DFT results

When Al4Zn2La2SiGe (No. 38) is calculated with DFT (PBEsol), the vL (polycrystal) is 5.118 km s⁻¹, the shear sound speed (polycrystalline) is 2.784 km s⁻¹ and the Debye temperature from elastic constants is 345.3 K.